First-principles data

We ran r²SCAN on BaSnTe2 [R-3m] (on the lattice of SrSnTe2) and found that its calculated band gap is 1.50 eV. When ZnNiO2 [Pmmm] is calculated with HSE06, the conduction-band effective mass is 0.26 m0. When CoRhAg2Te8 [C2/m] is calculated with HSE06, the atomic volume is 26.3 A^3/atom. We ran PBEsol on GeTe2 [P-3m1] and found that its density of states within about 0.4 eV of the Fermi energy is 0.604 states/eV per atom.